Computed values

Calculations on monoclinic AgZnGaS3 in Cm, No. 8 ((001)-plane biaxial strain: -1%) with hybrid DFT (HSE06) yield a calculated smallest direct gap of 2.010 eV.